Calculated properties

When a (001) slab of orthorhombic barium iodide (slab thickness = 16.3 Å) is calculated with DFT-PBE, the electron affinity (EA) is 2.31 eV. When a two-dimensional structure of trigonal SnSSe (space group No. 156) (2 monolayers) is calculated with HSE03 (remark: doubtful), the electron affinity (EA) is 5.42 eV. We ran DFT-PBE on the (100) surface of MgZnO2 (space group Pmn21) (4.9 Å film) and found that its electron affinity (EA) is 3.46 eV. When a sheet of Zr3ClF5 is calculated with DFT-PBEsol (remark: doubtful), the electron affinity (EA) is 2.76 eV. When a two-dimensional structure of Bi2Sb2SeTe5 is calculated with DFT-PBEsol, the electron affinity (EA) is 4.51 eV. We ran DFT (r2SCAN) on a (11-20) slab of trigonal Na2PdC2 (space group No. 164) (slab thickness = 6.7 Å) and found that its electron affinity (EA) is 3.26 eV. When a two-dimensional structure of orthorhombic GeAsSe (space group No. 52) (number of layers: 1) is calculated with HSE06@PBE, the electron affinity (EA) is 3.45 eV. When a two-dimensional structure of hexagonal gallium telluride (2 monolayers) is calculated with rev-vdW-DF2, the electron affinity (EA) is 4.32 eV.